Q: What does CCSD(T)//PBE0-D3(BJ) give for the gas-phase reaction Si(tBu)F3 → SiF3 + tBu?
A: The bond dissociation enthalpy at 298 K is 387.1 kJ/mol.

Task: estimate the ωB97M(2)//PBE0-D3(BJ) result for the gas-phase reaction WCl2(OiPr)4 → WCl(OiPr)4 + Cl.
Answer: bond dissociation enthalpy at 298 K 334.7 kJ/mol

Task: estimate the rev-vdW-DF2 result for Mo(C2H4)I3(ads) on Mo(110) (remark: this method missed its lab check; some starts fell apart, so it may be short-lived).
Answer: formation energy (against Mo(s), CH4(g), HI(g) and H2(g)) -5.46 eV

Q: What does r2SCAN-D4//ωB97X-D3(BJ) give for the reaction SnF(OH)(g) → Sn(OH)(g) + F(g) (remark: not checked against measurements)?
A: The bond dissociation energy at 0 K is 5.34 eV.

Q: What does transition-state theory on r2SCAN+rVV10 give for the reaction HfCl4 → HfCl3* + Cl* at a full inhibitor layer of aniline (bound by aniline → C6H6N* + ½ H2; 4.5 per nm²) on bare TiN(100) (1.78 nm² cell, gas at 10 Pa) (remark: not checked against measurements; from a constrained structure, not a true saddle; other bonds change too; the inhibitors move aside, over an unknown barrier; with estimated vibrations)?
A: The log10 of the reverse rate constant in s⁻¹ (250 °C) is -8.4.

Task: estimate the RPBE//r2SCAN+rVV10 result for the previously adsorbate-free (110) face of rutile-structure SnO2 in which 2 chlorine atoms take the place of each of 0.8 oxygen atoms per nm² (1.29 nm² cell) (remark: sensitive to the slab's thickness).
Answer: shift of the vacuum level from the unmodified surface (against the potential deep in the slab) 0.20 eV

Q: What does DFT-r2SCAN give for an O atom (bonded to 1 In, 2 Ga and 1 Zn; 3.07 Å from the defect) at an O vacancy holding one H (charge +1; as H on metal; the missing O was bonded to 2 In and 2 Ga; nearest metals Ga at 1.8 Å, Ga at 2.1 Å, In at 2.5 Å, In at 2.5 Å and Zn at 3.2 Å) in amorphous In-Ga-Zn oxide (In:Ga:Zn = 4:2:3) (remark: not checked against measurements; a learned potential made the glass; without the cell's charged background, about 0.2 eV higher per unit of positive charge; with the core hole its sign may differ)?
A: The initial-state O 1s binding-energy shift (relative to its element's mean in the defect-free film) is 0.43 eV and the initial-state O 1s binding-energy shift (relative to the same atom without the defect) is 0.00 eV.

Task: estimate the DFT-r2SCAN result for an interstitial O2 molecule in amorphous InGaZnO4 of low density (5.24 g/cm³) (charge -1, as a superoxide ion, with O bonded to Zn at 2.00 Å, and O bonded to In at 2.32 Å) (remark: a learned potential made the glass).
Answer: O-O bond length 1.325 Å, highest harmonic wavenumber of the defect's atoms, with the host held 1187 cm-1 and mean Bader charge of that O -0.38 e

Q: What does HSE06 on r2SCAN geometries give for an O atom (bonded to 1 Ga and 3 Zn; to 1 In, 1 Ga and 2 Zn without the defect; 3.53 Å from the defect) at interstitial H (charge +1; as a hydroxyl; nearest metals Zn at 2.3 Å, Zn at 2.4 Å, Zn at 2.4 Å, Zn at 2.6 Å and Zn at 2.7 Å) in amorphous In-Ga-Zn-O (In:Ga:Zn = 1:1:4) (remark: such values missed their lab check; a learned potential made the glass; includes a lasting rearrangement of the glass)?
A: The quadrupole coupling C_Q of ¹⁷O is 3.43 MHz.

Q: What does optB88-vdW//rev-vdW-DF2 give for H atom transfer from adsorbed CH3CH(CH3)N to the Si-terminated CoSi2(111) surface, leaving CH3C(CH3)N* (remark: the same calculation in rev-vdW-DF2 missed its lab check)?
A: The activation barrier from the adsorbed reactant is 0.52 eV.

Task: estimate the r2SCAN+rVV10 result for a Hf atom (in C2H7HfO3Zn; bonded to 3 O, and to 2 O of the surface) of the adsorbed product of the step Hf-O-H* + ZnEt2 → Hf-O-ZnEt* + C2H6 (earlier: HfCl4 binds at O-H and loses Cl as HCl, then H2O replaces the grafted group's Cl with OH, releasing HCl (three times)) on α-cristobalite SiO2(101) surface with 4.9 single silanol groups per nm² (coverage 0.61 per nm²) (remark: the product may have lower forms).
Answer: shortest bond length Hf-O 1.96 Å, longest bond length Hf-O 2.00 Å, shortest bond length Hf-O (to the surface) 1.94 Å, longest bond length Hf-O (to the surface) 2.34 Å and height above the adsorbate-free surface's top heavy atom 1.1 Å

Q: What does DFT-r2SCAN give for a Zn atom (neighbours O at 1.92, 1.97 and 2.04 Å; H at 1.67 Å; nearest metal In at 3.07 Å; 1.67 Å from the defect) at an O vacancy holding one H (charge -1; as H on metal; the missing O was bonded to 3 In and 1 Zn; nearest metals Zn at 1.9 Å, In at 2.2 Å, In at 2.6 Å, In at 3.1 Å and Zn at 3.7 Å) in amorphous In-Ga-Zn-O (In:Ga:Zn = 1:1:2) (remark: such values missed their lab check; a learned potential made the glass; metals trap two of the electrons, and in HSE06 such forms are almost never as stable as charge +1; includes a lasting rearrangement of the glass)?
A: The quadrupole coupling C_Q of ⁶⁷Zn is -15.5 MHz and the field-gradient asymmetry η is 0.20.

Q: What does r2SCAN on r2SCAN+rVV10 geometries give for an F atom (bonded to Zr of the surface) of reacted XeF2 (split into Xe (on Zr) and 2 × F (on Zr)) on bare monoclinic ZrO2(-111) (coverage 0.75 per nm²) (remark: other products may be lower)?
A: The Bader charge of F (ground state) is -0.69 e, the Bader charge of F (with the core hole, counting its charge) is 0.03 e and the adsorbate's gain of Bader electrons with the core hole (which overstates the charge transfer) is 0.28.

Q: What does r2SCAN + T-matrix and Boltzmann transport give for a Ta_C center in zincblende SiC (charge +3, Ta relaxed off the site, like an interstitial beside a vacancy, no free-carrier scattering, 1e20 defects/cm³) (remark: this method missed its lab check on dopants that give free carriers; may not be converged in the phonon mesh)?
A: The lattice thermal conductivity at 300 K (with only the defect's mass change) is 169 W/(m K).

Q: What does RPBE on r2SCAN geometries give for dissolved Cu in MoN (Pnma) (rich limits set by the pure elements or spontaneous vacancies, ignoring other compounds) (remark: not checked against measurements; the perfect host can distort, which makes this less sure; this route is in doubt)?
A: The equilibrium activation energy of diffusion as an interstitial, from its most stable site (Mo-rich) is 6.03 eV and the equilibrium activation energy of diffusion as an interstitial, from its most stable site (N-rich) is 6.47 eV.

Q: What does HSE06-D3//r2SCAN+rVV10 give for HF/Si(111):OH, with each top-layer Si bonded to a single OH (coverage 0.87 per nm², intact) (remark: not checked against measurements; an idealized termination)?
A: The adsorption energy (negative if bound) is -0.73 eV.

Q: What does DFT-r2SCAN give for an O atom (bonded to 3 Ga at 1.79 to 1.93 Å) in Ga2O3 in the amorphous state (defect-free, quenched sample 2) (remark: such values missed their lab check; a learned potential made the glass)?
A: The quadrupole coupling C_Q of ¹⁷O is 4.39 MHz and the field-gradient asymmetry η is 0.72.

Q: What does DFT-PBEsol give for polar orthorhombic Hf0.5Zr0.5O2 (space group Pca2_1) with 12.5% of the cations replaced by Gd and 12.5% by Nb (stress-free, one quasi-random Hf12Zr12Gd4Nb4O64 cell, uniform polarization reversal with the polar and spacer layers swapping roles) (remark: not checked against measurements)?
A: The switching barrier is 29.5 meV per formula unit, the energy of the reversed state relative to the start, with the dopants left in place is -9.0 meV per formula unit and the spontaneous polarization (half the charge switched along c) is 52.7 μC/cm².

Task: estimate the r2SCAN+rVV10//rev-vdW-DF2 result for CH2CHCHC adsorbed on Si-terminated TiSi(210) (axes b < c < a) (remark: the same calculation in rev-vdW-DF2 missed its lab check).
Answer: formation energy (against CH4(g) and H2(g)) 4.69 eV

Q: What does PBE0-D3(BJ)/SMD//B3LYP-D4 with no outer waters and a literature proton hydration energy give for the dissociation of aqueous [TiF(OH)(H2O)4]²⁺ into [TiOF(H2O)4]⁺ and H⁺ (remark: the same calculation in ωB97M-V/SMD missed its lab check; the method's mean absolute error on like measurements is 4.1 log units)?
A: The pKa at 25 °C is -6.2.

Q: What does r2SCAN+rVV10//rev-vdW-DF2 give for the reaction TaF5(g) + 13/4 SiH4(g) → TaSi2(s) + 5/4 SiF4(g) + 13/2 H2(g) (remark: this method missed its lab check, putting depositions too far uphill)?
A: The electronic reaction energy is -3.11 eV, the reaction free energy with each gas at 1 bar (200 °C) is -4.76 eV, the reaction free energy with each gas at 1 bar (300 °C) is -5.07 eV and the reaction free energy with each gas at 1 bar (400 °C) is -5.39 eV.

Q: What does rev-vdW-DF2 give for CO adsorbed on the clean W(110) surface (coverage 0.88 per nm², intact)?
A: The shortest bond from adsorbate C to surface W is 2.00 Å.

Task: estimate the ωB97M-V//r2SCAN+rVV10 result for the reaction O-H* + Hf(MeCp)2Me(OMe) → O-Hf(MeCp)2Me* + MeOH (Hf(MeCp)2Me(OMe) = methoxo(methyl)bis(methylcyclopentadienyl)hafnium) at a full inhibitor layer of aniline (bound by aniline + OH* → C6H6N* + H2O; 4.2 per nm²), less one molecule per cell, on OH-terminated amorphous HfO2 (6.7 OH nm⁻²) (1.19 nm² cell) (remark: not checked against measurements; a surface atom is drawn up, over an unknown barrier; an unconfirmed saddle; one patch of a glass that a learned potential made).
Answer: transition-state energy (relative to the separated reactants) 1.00 eV, activation barrier (from the adsorbed state) 2.11 eV and shift of the transition-state energy by the inhibitor (inhibited less uninhibited surface, each at its best site) 1.74 eV

Task: estimate the r2SCAN+rVV10 result for one He atom in Si4O5N2 in the amorphous state (at one cell's bottleneck, in a ring of 7 Si, 1 N and 6 O atoms, centred 1.94 Å from the nearest atom of the undisturbed glass, closest contact He to O 2.20 Å, at the transition state) (remark: a learned potential made the glass).
Answer: harmonic wavenumber of the guest with the glass held still (highest mode) 630 cm-1 and harmonic wavenumber of the guest with the glass held still (2nd highest mode) 290 cm-1

Task: estimate the RPBE//rev-vdW-DF2 result for the elementary step H2* → 2 H* on NiAl(110) with mixed Al/Ni termination (remark: not checked against measurements).
Answer: reaction energy (each species adsorbed separately) -0.36 eV

Task: estimate the rev-vdW-DF2 result for the reaction (Cp)* → cyclo[CCHCHCHCH]* + H* on Rh(111) precovered with 3.0 I per nm² (1.01 nm² cell) (remark: not checked against measurements).
Answer: reaction energy (each species adsorbed separately) 0.70 eV

Task: estimate the DFT (LDA) result for AlN with 33.3% cation-site In doping in the layered-hexagonal (h-BN-type) phase, layers held planar (clamped to the wurtzite phase's (0001) plane at 0% biaxial strain, one quasi-random Al32In16N48 cell) (remark: not checked against measurements).
Answer: lattice constant a 3.219 Å and lattice constant c 4.866 Å

Q: What does transition-state theory on HSE06-D3(BJ)//r2SCAN+rVV10 give for (cyclopentadienyl)trimethoxohafnium adsorbed on a full inhibitor layer of acetylacetone (enol) (bound by Hacac + NH2* → C5H7O2* + NH3; 3.4 per nm²), less one molecule per cell, on amorphous Si3N4 with 4.3 NH2 and 4.3 NH per nm² (1.16 nm² cell, gas at 10 Pa) (remark: not checked against measurements; one patch of a glass that a learned potential made; the slab has a lower form; with estimated vibrations)?
A: The log10 of the equilibrium fractional coverage by the intact molecule, ignoring reactions (250 °C) is -12.4.

Q: What does rev-vdW-DF2//r2SCAN+rVV10 give for HCl/AlN(0001) with OH and H2O on the top-layer Al atoms in a 3:1 ratio (coverage 1.00 per nm², reacted: split into Cl (unbound) and H (on O), 1 Cl-H bond opened) (remark: not checked against measurements; the slab has an unscreened polarization field; the surface is metastable, as it has a lower form; other products may be lower)?
A: The reactive adsorption energy from the gas (negative if exothermic) is -0.90 eV.

Task: estimate the rev-vdW-DF2 result for monolayer MoSe2 with an adsorbed Rh_6 cluster (lowest form found, unreacted with the surface) (remark: the same calculation in r2SCAN+rVV10 missed its lab check).
Answer: binding energy per atom against isolated adatoms (positive if bound) 1.02 eV, energy to detach one atom as an isolated adatom 1.67 eV, energy per atom relative to the bulk metal 2.09 eV and binding energy per atom against free atoms (positive if bound) 4.02 eV

Q: What does DFT-r2SCAN give for an extra Cu atom in amorphous Pd80Si20 (relaxed from the largest voids, mean over sites) (remark: not checked against measurements; a learned potential made the glass; some hops end in hardly any well)?
A: The solution energy at the easiest hop's saddle (against bulk Cu) is 1.24 eV.

Q: What does r2SCAN with HSE06 band edges give for interstitial B in Si2ON2 (Cmc21) (remark: a lower state may be missing; such peaks were too low in GaN)?
A: The emission peak if radiative (hole capture at charge -1) is 2.57 eV.